Computed values

Formula & Space group & Functional & Compression modulus [GPa] \\
\hline
In$_{6}$Se$_{5}$S & Cm & PET-OMat-S+D3(BJ) (machine-learned potential) & 27 \\